compound; space group; system; theory; remark; net spin moment of the cell [μB]; largest spin moment on one atom [μB]
TiBa2S3Se; Immm, No. 71; Cl dopant on a Se site (Cl_Se), 1 in 5; PBEsol; doubtful: it relaxed to a cell whose proportions differ from the given one's by over 8%; 0.088; 0.016
LaSi2TaO8; I-4; Cl substituting for O (site 2 of 2), 1 in 32; r2SCAN; -; 1; 0.367